| formula | system | theory | remark | result |
|---|---|---|---|---|
| O at a subsurface interstitial site of Rh(110) | O areal density 1.6 nm⁻², energetically preferred site between 2.15 and 4.3 Å deep | rev-vdW-DF2 | - | z(O) − z(top atoms of clean surface) -3.79 Å; shortest O–Rh distance 1.91 Å; partial charge on O from Bader analysis -0.81 e |
| Mo/Si-terminated tetragonal MoSi₂(110) with one Mo atom at 4.6 Å depth replaced by O | oxygen relaxes away from the ideal site | rev-vdW-DF2 | - | z(O) − z(top atoms of clean surface) -4.82 Å; O displacement from the ideal lattice site 1.28 Å; shortest O–Si distance 1.72 Å; partial charge on O from Bader analysis -1.66 e; maximum host-atom displacement 0.28 Å |
| transition state for O diffusion into Al-terminated Al₃Ti(110) | end states: most stable surface site and most stable subsurface site down to 2.15 Å, moving atom: the most weakly adsorbed of 4 O per cell (5.7 nm⁻²), others remain adsorbed | rev-vdW-DF2 | the saddle leads to a state with another adatom moved | z(O) − z(top atoms of clean surface) 0.24 Å; shortest O–Al distance 1.81 Å; distance from O to its nearest O neighbor in the adlayer 2.54 Å; partial charge on O from Bader analysis -1.70 e |
| single O-for-Si substitution in the terminating Co/Si plane of CoSi(100) | oxygen relaxes away from the ideal site | rev-vdW-DF2 | - | z(O) − z(top atoms of clean surface) 0.59 Å; O displacement from the ideal lattice site 1.26 Å; shortest O–Co distance 1.77 Å; partial charge on O from Bader analysis -0.80 e; maximum host-atom displacement 0.15 Å |
| O in place of one Ti atom 2.2 Å below the Ti(0001) surface | O relaxes off the site | rev-vdW-DF2 | magnetic, but relaxed without spin; a whole plane shifted sideways, so it may depend on the slab's size; metastable, as a structure with a displaced host atom lies over 1 eV lower | z(O) − z(top atoms of clean surface) -1.31 Å; O displacement from the ideal lattice site 1.24 Å; shortest O–Ti distance 2.01 Å; partial charge on O from Bader analysis -1.38 e; maximum host-atom displacement 0.78 Å |
| TS geometry for migration of atomic oxygen into the Al₃Sc(111) surface terminated by both Al and Sc | between the most stable absorbed states of O at depths ≤ 2.15 Å and 2.15–4.3 Å, at 1.1 atoms/nm² | rev-vdW-DF2 | - | z(O) − z(top atoms of clean surface) -2.79 Å; shortest O–Al distance 1.83 Å; shortest O–Sc distance 2.12 Å; partial charge on O from Bader analysis -1.77 e |
| Si-terminated Mo₃Si(110) with subsurface interstitial O | O areal density 1.5 nm⁻², energetically preferred site between 2.15 and 4.3 Å deep | rev-vdW-DF2 | - | z(O) − z(top atoms of clean surface) -3.56 Å; shortest O–Si distance 1.70 Å; shortest O–Mo distance 2.02 Å; partial charge on O from Bader analysis -1.42 e |
| single substitutional O impurity in the surface plane of Nb(110) | oxygen relaxes away from the ideal site | rev-vdW-DF2 | metastable, as the impurity lies lower away from the site | z(O) − z(top atoms of clean surface) 0.10 Å; O displacement from the ideal lattice site 1.74 Å; shortest O–Nb distance 2.05 Å; partial charge on O from Bader analysis -1.25 e; maximum host-atom displacement 0.51 Å |
| O in place of one Ni atom in the top plane of the ferromagnetic Ni(111) surface | oxygen relaxes away from the ideal site | rev-vdW-DF2 | metastable, as the impurity lies lower away from the site | z(O) − z(top atoms of clean surface) 0.70 Å; O displacement from the ideal lattice site 1.28 Å; shortest O–Ni distance 1.79 Å; partial charge on O from Bader analysis -0.86 e; change in the slab's magnetic moment -0.4 μB; maximum host-atom displacement 0.38 Å |
| single O_Si defect 0.5 Å beneath the Si-terminated t-WSi₂(112) surface | oxygen relaxes away from the ideal site | rev-vdW-DF2 | - | z(O) − z(top atoms of clean surface) 0.37 Å; O displacement from the ideal lattice site 1.67 Å; shortest O–Si distance 1.65 Å; partial charge on O from Bader analysis -1.34 e; maximum host-atom displacement 0.29 Å |
| O in place of one Ti atom in the top plane of the Si/Ti-terminated C54-TiSi2(131) surface | a < b < c setting, O relaxes off-site | rev-vdW-DF2 | metastable, as the impurity lies lower away from the site | z(O) − z(top atoms of clean surface) -0.43 Å; O displacement from the ideal lattice site 1.39 Å; shortest O–Si distance 1.73 Å; partial charge on O from Bader analysis -1.58 e; maximum host-atom displacement 0.21 Å |
| atomic O on the Cu(110) surface | 1.8 O atoms/nm², most stable site | rev-vdW-DF2 | - | z(O) − z(top atoms of clean surface) 0.72 Å; shortest O–Cu distance 1.88 Å; partial charge on O from Bader analysis -0.95 e |
| atomic O on the Al-terminated θ-CuAl2(001) surface | 1.4 O/nm², most stable site | rev-vdW-DF2 | - | z(O) − z(top atoms of clean surface) 0.97 Å; shortest O–Al distance 1.84 Å; partial charge on O from Bader analysis -1.73 e |
| O in place of one Ni atom 3.3 Å below the Ni/Si-terminated NiSi(010) surface | axes b < a < c, O relaxes off the site | rev-vdW-DF2 | - | z(O) − z(top atoms of clean surface) -3.35 Å; O displacement from the ideal lattice site 1.14 Å; shortest O–Si distance 1.76 Å; partial charge on O from Bader analysis -1.69 e; maximum host-atom displacement 0.34 Å |
| O in place of one Ta atom 3.3 Å below the N-terminated ε-TaN(10-11) surface | O relaxes off the site | rev-vdW-DF2 | metastable, as the impurity lies over 1 eV lower away from the site | z(O) − z(top atoms of clean surface) -2.67 Å; O displacement from the ideal lattice site 1.79 Å; shortest O–Ta distance 1.92 Å; partial charge on O from Bader analysis -1.08 e; maximum host-atom displacement 0.25 Å |
| O_Ir defect 0.8 Å beneath the Si-terminated (011) surface of IrSi | oxygen atom shifts off its nominal site on relaxing, crystal axes b < a < c | rev-vdW-DF2 | - | z(O) − z(top atoms of clean surface) 0.94 Å; O displacement from the ideal lattice site 1.92 Å; shortest O–Si distance 1.72 Å; partial charge on O from Bader analysis -1.54 e; maximum host-atom displacement 1.12 Å |